DFT-PBEsol predicts that W_Mo× (site 1 of 2) in ordered W0.2Mo0.8C in Amm2 (30-atom cell) has an average outward breathing displacement of the defect's nearest neighbours of -0.003 angstrom and a maximum host-atom displacement Δr_max of 0.004 angstrom.
DFT-PBEsol predicts that a neutral Al vacancy (site 2 of 2) in AlF3 in Cmcm (24-atom cell) has an average outward breathing displacement of the defect's nearest neighbours of -0.026 angstrom and a maximum host-atom displacement Δr_max of 0.396 angstrom.
DFT-PBEsol gives a neutral Pd-on-Al antisite in B2 AlPd in Pm-3m (32-atom cell) an average outward breathing displacement of the defect's nearest neighbours of 0.141 angstrom and a maximum host-atom displacement Δr_max of 0.141 angstrom.
DFT-PBE predicts that V_Mg× in h-magnesium monoxide in P63/mmc (32-atom cell) has an average outward breathing displacement of the defect's nearest neighbours of 0.120 angstrom and a maximum host-atom displacement Δr_max of 0.152 angstrom.
PBE+D3(BJ) predicts that V_Cl× in demicheleite-(Cl) (bismuth thiochloride) (24-atom cell) has an average outward breathing displacement of the defect's nearest neighbours of -0.062 angstrom and a maximum host-atom displacement Δr_max of 0.096 angstrom.
DFT-PBE predicts that In_Ga× (site 2 of 2) in ordered In0.5GaAl0.5O3 in R3 (40-atom cell) has an average outward breathing displacement of the defect's nearest neighbours of 0.111 angstrom and a maximum host-atom displacement Δr_max of 0.139 angstrom.
DFT-PBE gives V_Bi× (site 1 of 2) in Bi2FeO6Ru in R3 (30-atom cell) (remark: not the ground state; doubtful) an average outward breathing displacement of the defect's nearest neighbours of 0.264 angstrom and a maximum host-atom displacement Δr_max of 0.644 angstrom.
DFT-r2SCAN predicts that V_Ga× (site 2 of 3) in As5Ga3In3Sb in P3m1 (36-atom cell) has an average outward breathing displacement of the defect's nearest neighbours of -0.511 angstrom and a maximum host-atom displacement Δr_max of 2.163 angstrom.
DFT-PBEsol gives V_Se× in PbSSeSn in R3m (28-atom cell) an average outward breathing displacement of the defect's nearest neighbours of -0.099 angstrom and a maximum host-atom displacement Δr_max of 0.263 angstrom.
DFT-PBEsol predicts that a neutral Ni-on-Ta antisite in TaNiSi in F-43m (24-atom cell) has an average outward breathing displacement of the defect's nearest neighbours of 0.068 angstrom and a maximum host-atom displacement Δr_max of 0.122 angstrom.
PBE+D3(BJ) predicts that a neutral S vacancy in Ga4Te2SeS in P3m1 (32-atom cell) has an average outward breathing displacement of the defect's nearest neighbours of -0.092 angstrom and a maximum host-atom displacement Δr_max of 0.102 angstrom.
DFT-PBE predicts that V_P× (next to 3 Al and 1 In) in CuPt-type In0.5Al0.5P (28-atom cell) has an average outward breathing displacement of the defect's nearest neighbours of -0.086 angstrom and a maximum host-atom displacement Δr_max of 0.887 angstrom.